r2SCAN+rVV10 run on isolated Na adatom on the clean p(2×2) buckled-dimer Si(100) surface finished: shortest interatomic distance to Si at the top of the lowest hopping barrier = 2.92 Å, vertical distance above the clean surface's outermost atom at the saddle of the minimum-barrier hop = 1.09 Å, Bader charge at the transition state for the most favourable hop = 0.87 e, magnitude of the adatom's Hirshfeld magnetic moment (spin only) at the easiest hop's transition state = 0.01 μ_B